First-principles data

DD-PBE0 on HSE06 geometries predicts that the germanium–germanium complex (GeZr–GeZr) in monoclinic zirconia in P2₁/c (charge +1, spin 1/2, about Ci symmetry, nucleus: Zr with 7 O at 2.04 to 2.29 Å, 4.81 Å from the atom with the most spin, mean of 2 alike) has a quadrupolar coupling constant of ⁹¹Zr of 33.0 MHz and a spin density integrated over the atom's Voronoi cell of 0.000 electrons.
PBEsol on HSE06 geometries predicts that a substitutional silver impurity at the hafnium site (AgHf) in ordered Hf₀.₅Zr₀.₅O₂ in Pc (polar orthorhombic phase, Hf and Zr in alternate (001) planes, charge 0, spin 1/2, about C1 symmetry, nucleus: Zr with 7 O at 2.02 to 2.27 Å, 2.1 Å from the atom with the most spin) (remark: not checked against measurements; the sign means little, as η is near 1) has a quadrupolar coupling constant of ⁹¹Zr of -29.8 MHz.